First-principles data

[r2SCAN+D3(BJ)-ATM] MoVC2 [P-3m1, #164], (10-10) slab, 12.4 Å film: work function Φ = 4.6 eV
[PBEsol] IrPtGe4 [I41/amd, #141], (110) slab, 4.2 Å film: work function Φ = 4.6 eV
[r²SCAN] TiTa4Mo5 [P4/mmm, #123], (110) slab, 4.5 Å film: work function Φ = 4.6 eV
[HSE06] Ca2RuZn6 [P-3m1, #164], (0001) slab, 5.8 Å film: work function Φ = 3.7 eV
[TM] Ta4Mo, slab model of the (001) surface, about 8 Å thick ({100} on the underlying cubic axes), with V for the outermost Ta: work function Φ = 3.6 eV
[HSE06] Mg2Ga2Al3 [C2/m, #12], (100) slab, 9.5 Å film: work function Φ = 4.1 eV
[PBEsol] La3Ni2N3P2 [I4/mmm], (100) surface, 5.7 Å film: work function Φ = 2.7 eV
[HSE12s] BaPtAl2 [Cmcm], (001) surface, 14.6 Å film: work function Φ = 3.3 eV
[HSE06] TiNb4Mo5 [P4/mmm, #123], (110) slab, 6.8 Å film: work function Φ = 4.7 eV
[HSE06] LaRhSi2 [P21/m, #11], (100) slab, 8.8 Å film: work function Φ = 2.8 eV
[PBEsol] Zr2Nb2C3 [C2/m, #12], (001) slab, 16.0 Å film: work function Φ = 3.6 eV
[r²SCAN] Ta3V2C5 [C2/m, #12], (100) slab, 8.9 Å film: work function Φ = 4.2 eV
[BEEF-vdW] MoPt [P4/mmm, #123], (101) slab, 6.8 Å film: work function Φ = 5.3 eV
[r²SCAN] Pd8GaGe2 [Immm, #71], (001) slab, 17.4 Å film: work function Φ = 4.9 eV
[LDA] CaAuCuGe2 [I-4m2, #119], (100) slab, 4.2 Å film: work function Φ = 3.7 eV
[r²SCAN] WFe2Al [P4/mmm, #123], (110) slab, 16.1 Å film: work function Φ = 4.8 eV
[HISS] SrPd2Sb2, slab model of the (100) surface, about 14 Å thick: work function Φ = 4.3 eV
[HSE06] Ba3In4Ge2 [C2/m, #12], (010) slab, 7.1 Å film: work function Φ = 3.0 eV
[PBEsol] Hf2Nb2CN2 [Imm2], (100) surface, 11.0 Å film: work function Φ = 3.2 eV
[LDA] BaRuRhP2 [I-4m2], (100) surface, 7.9 Å film: work function Φ = 4.3 eV
[r²SCAN] NbPt [Pmma, #51], (100) slab, 6.9 Å film: work function Φ = 4.7 eV
[HSE06] CaPtSiGe2 [I4mm], (100) surface, 8.7 Å film: work function Φ = 4.3 eV
[r²SCAN] ZrCo2P2 [I4/mmm, #139], (100) slab, 3.7 Å film: work function Φ = 4.8 eV
[TM] PdNiSb [F-43m, #216], (110) slab, 10.4 Å film: work function Φ = 4.7 eV